Si2Cl6 on an amorphous SiO2 surface with an Si-CH3 density of 4.1 nm⁻², non-dissociative adsorption, θ = 0.69 nm⁻²; ωB97M-V//r2SCAN+rVV10 (remark: not checked against measurements; one small patch, and a learned potential made the glass); adsorption energy (negative if bound) -0.57 eV
atomic H adsorbed on fluorinated α-Al2O3(0001), with 5.1 terminal F and 5.1 bridging F per nm², surface coverage 0.73 /nm²; HSE06-D3//r2SCAN+rVV10 (remark: not checked against measurements); adsorption energy (negative if bound) -0.03 eV; adsorption energy using one-half the total energy of free H2 as the zero 2.24 eV
SiMe3(NMe2) adsorbed on Si(100)-(2×1), with one F on each dimer atom, coverage 0.85 per nm², intact; ωB97M-V//r2SCAN+rVV10 (remark: not checked against measurements); adsorption energy (negative if bound) -0.73 eV